Simulation summary

Compound  Symmetry  Method  Remark  Result
orthorhombic vanadium ditelluride (VTe2)  Pnnm, #58  HSE06  not the ground state  calculated band-gap energy 0.0 eV
tetragonal Cu3NbTe4  I-42m, #121  PET-OMAD-S (machine-learned potential)  -  G_VRH 10.91 GPa; Young's modulus (Voigt–Reuss–Hill average) 30.91 GPa; c11 71.46 GPa; c12 56.95 GPa; c13 56.03 GPa; c33 71.85 GPa
hexagonal ZrScGa4  P6/mmm, #191  PBEsol  -  B_0 105 GPa
Ru2B3  P63/mmc  RPA@r2SCAN  -  formation energy -0.3 eV per atom
rhombohedral In5Ga3Sb4As4  R3m, #160  PET-MAD-S 1.6 (machine-learned potential)  -  lowest zone-centre optic mode frequency (negative when imaginary) 21.34 cm^-1
Hf4ZrNi5  P4/mmm  PBEsol+DMFT  -  max. long-lived d moment (PM state) 0.092 Bohr magnetons; max. d-shell μ_inst 1.056 Bohr magnetons; quasiparticle mass renormalisation 1.164
orthorhombic Ti6Cr5Al  Immm, #71  PBEsol  -  density 5.716 g/cc; average nearest-neighbor distance ⟨d_NN⟩ 2.562 Å; cell parameter a 4.276 Å; cell parameter along the b axis 6.117 Å; unit cell dimension c 12.76 Å; average distance from the Cr site to its first coordination shell 2.706 Å
trigonal Sc2S  P-3m1, #164  rev-vdW-DF2  -  mean density of states in a window of roughly ±0.2 eV centred on E_F 0.929 states/eV per atom